Calculated properties

Compound & Space group & Case & Theory & Remark & Result \\
\hline
W$_2$C & P-31m & Na on the W site & RPBE on r2SCAN geometries & not checked against measurements & Na impurity formation energy, referenced to bulk Na and bulk W 1.92 eV \\
Au & Fm-3m & interstitial N atom, most favorable site, N 4-fold coordinated to Au, μ_N referenced to NH$_3$ consumed and H$_2$ formed & RPBE on rescaled r2SCAN geometries & the same calculation in r2SCAN missed its lab check on heats of solution & solution energy E$_{sol}$ excluding zero-point energy 4.88 eV; solution energy including r2SCAN zero-point energy 4.47 eV \\
Si$_{22}$C$_{22}$O$_{33}$H$_{66}$ supercell representing low-k OSG (SiCOH) with one terminal methyl per Si & - & one Kr atom, lowest-energy site in one cell, centered 2.64 Å from the nearest atom of the pristine glass, shortest contact Kr–H 2.80 Å & r2SCAN+rVV10 & not checked against measurements; the glass is a bond-switching model & solution energy (relative to the free gas, negative if bound) -0.22 eV; ZPE term in the dissolution energy 0.01 eV \\
TiB$_2$ & P6/mmm & Zn on the Ti site & PBEsol on r2SCAN geometries & not checked against measurements; may not be converged with the cell's size & Zn impurity formation energy, referenced to bulk Zn and bulk Ti 5.10 eV \\
interstitial Ge in amorphous Ta$_2$O$_5$ & - & +1 charge state, Fermi level at the middle of the gap, averaged over supercells using the most stable site in each & r2SCAN+rVV10 on r2SCAN geometries & not checked against measurements; a learned potential made the glass; charge or spin leaves the guest in some cells & formation energy in the Ge-rich limit (bulk Ge reference) 0.54 eV; solution energy relative to a free Ge atom -3.52 eV \\
TiSi$_2$ & Fddd & interstitial I atom, ground-state site, kick-out geometry with I on the Si site, I neighbors: 5 Ti and 10 Si, matrix Si shifted off-lattice, I source gas: I2 & r2SCAN+rVV10 on rescaled r2SCAN geometries & not checked against measurements; the small cell strains the interstitial, raising its energy & solution energy E$_{sol}$ excluding zero-point energy 4.61 eV; solution energy including r2SCAN zero-point energy 4.64 eV \\
Ni$_2$Si & Pnma & V_Ni–B complex, the lowest of the inequivalent Ni sites, B next to 8 Ni, one Si atom moved from its own site to a site of Ni, including the vacancy's formation, B taken from α-rhombohedral B, removed Ni referred to the pure element & PBEsol on rescaled r2SCAN geometries & not checked against measurements & solution energy E$_{sol}$ excluding zero-point energy 2.52 eV \\
NiSi$_2$ & Fm-3m & Li on the Ni site & RPBE on r2SCAN geometries & not checked against measurements & Li impurity formation energy, referenced to bulk Li and bulk Ni 2.42 eV \\
Ag & Fm-3m & Ti on a lattice site & optB86b-vdW on r2SCAN geometries & not checked against measurements & Ti defect formation energy (reference: elemental bulk Ti) 0.44 eV \\
hydrogenated amorphous Si network (H$_{12}$Si$_{108}$) in which 10% of the atoms are H & - & one Kr atom, lowest-energy site in one cell, centered 2.16 Å from the nearest atom of the pristine glass, shortest contact Kr–H 2.54 Å & PBE0-D3(BJ) on r2SCAN+rVV10 geometries & not checked against measurements; a learned potential made the glass & solution energy (relative to the free gas, negative if bound) 0.20 eV \\
Ni3Si & Pm-3m & interstitial Na & PBEsol on r2SCAN geometries & not checked against measurements; it pushes an atom of Ni off its site & Na defect formation energy (reference: elemental bulk Na) 6.27 eV \\
interstitial Au in amorphous InGaZnO$_4$ & - & +2 charge state, Fermi level at the middle of the gap, averaged over supercells using the most stable site in each & DFT-r2SCAN & not checked against measurements; a learned potential made the glass; charge or spin leaves the guest in some cells & formation energy in the Au-rich limit (bulk Au reference) 1.22 eV; solution energy relative to a free Au atom -2.20 eV \\
ZrB$_2$ & P6/mmm & V_B–F complex, F coordinated by 3 Zr and 4 B, vacancy formation energy included, F referenced to F$_2$ gas and removed B to elemental B & PBEsol on rescaled r2SCAN geometries & not checked against measurements & solution energy E$_{sol}$ excluding zero-point energy 2.88 eV; solution energy including r2SCAN zero-point energy 2.93 eV \\
TiC & Fm-3m & V_C–P complex, P uptake from PH$_3$ with H$_2$ evolution, at a site bordered by 6 Ti, counting the cost of creating the vacancy by moving one C to its elemental phase & RPBE on rescaled r2SCAN geometries & not checked against measurements & solution energy E$_{sol}$ excluding zero-point energy 1.16 eV; solution energy including r2SCAN zero-point energy 1.01 eV \\
interstitial Ru in amorphous TeO$_2$ & - & defect charge 0, energetically preferred site of each cell, arithmetic mean over cells & DD-PBE0 on r2SCAN geometries & not checked against measurements; a learned potential made the glass & solution energy relative to a free Ru atom -4.30 eV \\
ScAl & Pm-3m & Ca on the Al site & optB86b-vdW on r2SCAN geometries & not checked against measurements & Ca impurity formation energy, referenced to bulk Ca and bulk Al 2.03 eV \\
Mo2C & Pbcn & Na on Mo's site & RPBE on r2SCAN geometries & not checked against measurements & Na impurity formation energy, referenced to bulk Na and bulk Mo 2.68 eV \\
Os & P6$_3$/mmc & Ca on a lattice site & RPBE on r2SCAN geometries & not checked against measurements & Ca defect formation energy (reference: elemental bulk Ca) 3.39 eV \\
Mo & Im-3m & Bi on a lattice site & PBEsol on r2SCAN geometries & not checked against measurements & Bi defect formation energy (reference: elemental bulk Bi) 2.12 eV \\
Ta$_4$N$_5$ & I4/m & interstitial B atom, most favorable B site, 3-fold coordinated by N, μ_B = μ(α-rhombohedral B) & PBEsol on rescaled r2SCAN geometries & not checked against measurements & solution energy E$_{sol}$ excluding zero-point energy 2.80 eV \\
IrSi & Pnma & I trapped at a vacancy of Si, I next to 6 Ir and 4 Si, including the vacancy's formation, I taken from HI with release of H2, removed Si referred to the pure element & r2SCAN+rVV10 on rescaled r2SCAN geometries & not checked against measurements & solution energy E$_{sol}$ excluding zero-point energy 4.00 eV; solution energy including r2SCAN zero-point energy 4.02 eV \\
amorphous phase of TiSi$_2$O$_6$ & - & one Kr atom, lowest-energy site in one cell, centered 3.24 Å from the nearest atom of the pristine glass, shortest contact Kr–O 3.35 Å & r2SCAN+rVV10 & not checked against measurements; a learned potential made the glass; bonds of the glass change & solution energy (relative to the free gas, negative if bound) -0.33 eV; ZPE term in the dissolution energy 0.01 eV \\
MoSi2 & I4/mmm & interstitial Cr & optB86b-vdW on r2SCAN geometries & not checked against measurements; may not be converged with the cell's size & Cr defect formation energy (reference: elemental bulk Cr) 5.46 eV \\
amorphous phase of GeO$_2$ & - & one triplet O2 molecule, guest in the most stable position of one cell, its centre 3.07 Å from the nearest atom of the empty glass, nearest guest–host pair O–O at 2.93 Å & r2SCAN on r2SCAN+rVV10 geometries & not checked against measurements; a learned potential made the glass; the search can miss sites where the gas takes an electron or reacts & solution energy (relative to the free gas, negative if bound) -0.08 eV \\
TaC & Fm-3m & Os on the C site & optB86b-vdW on r2SCAN geometries & not checked against measurements & solution energy of Os relative to bulk Os and diamond 6.69 eV \\
HfB$_2$ & P6/mmm & Re on the Hf site & DFT-r2SCAN & not checked against measurements; may not be converged with the cell's size & Re impurity formation energy, referenced to bulk Re and bulk Hf 4.21 eV \\
NbN & P-6m2 & Ca on the Nb site & DFT-r2SCAN & not checked against measurements; a structure wasn't relaxed in its final electronic state & Ca impurity formation energy, referenced to bulk Ca and bulk Nb 2.57 eV \\
Ti$_2$N & P4$_2$/mnm & Nb on the Ti site & RPBE on r2SCAN geometries & not checked against measurements & Nb impurity formation energy, referenced to bulk Nb and bulk Ti 0.62 eV \\
amorphous ZrSiO4 & - & one Ar atom, at one cell's lowest site, centred 2.42 Å from the nearest atom of the undisturbed glass, closest contact Ar to O 2.74 Å & rev-vdW-DF2 on r2SCAN+rVV10 geometries & not checked against measurements; a learned potential made the glass & solution energy (relative to the free gas, negative if bound) 0.40 eV \\
interstitial Sn atom in amorphous SiOC with 9% C and no H & - & +1 charge state, Fermi level at the middle of the gap, averaged over supercells using the most stable site in each & PBEsol on r2SCAN geometries & not checked against measurements; the glass is a bond-switching model; the glass settled further in some cells & formation energy in the Sn-rich limit (bulk Sn reference) 2.32 eV; solution energy relative to a free Sn atom -1.24 eV \\
WC & P-6m2 & V_W–Ar complex, Ar adjacent to 6 C and 7 W, E$_f$(vacancy) included, reference states: Ar gas for the solute, pure W for the removed atom & RPBE on rescaled r2SCAN geometries & not checked against measurements & solution energy E$_{sol}$ excluding zero-point energy 13.84 eV; solution energy including r2SCAN zero-point energy 13.88 eV \\
Rh & Fm-3m & Sc on Rh's site & DFT-r2SCAN & not checked against measurements & Sc defect formation energy (reference: elemental bulk Sc) -2.31 eV \\